Task: estimate the PBEsol on HSE06 geometries result for interstitial C (charge -1; spin moment 1 μB; 2.2 Å into the 4H-SiC from the interface at the C face (000-1) of 4H-SiC; nearest its centre are C at 0.0 Å, C at 1.5 Å and C at 1.5 Å) in a stack of SiO2 on the (0001) and (000-1) surfaces of 4H-SiC (remark: atoms' shifts narrowly missed their lab check; one small model of the interface).
Answer: defect-induced chemical shift of the carbon 1s binding energy (initial state, one atom, higher-valued of 2 environments at 2.6 Å from the defect centre) -0.44 eV, defect-induced initial-state ΔEB(Si 2p) for one atom at a distance of 2.7 Å from the defect center -0.35 eV, defect-induced initial-state ΔEB(Si 2p) for one atom at a distance of 2.8 Å from the defect center -0.66 eV, defect-induced initial-state ΔEB(C 1s) for one atom at a distance of 2.9 Å from the defect center -0.52 eV, defect-induced initial-state ΔEB(Si 2p) for one atom at a distance of 2.9 Å from the defect center -0.53 eV and defect-induced initial-state ΔEB(Si 2p) for one atom at a distance of 3.0 Å from the defect center -0.38 eV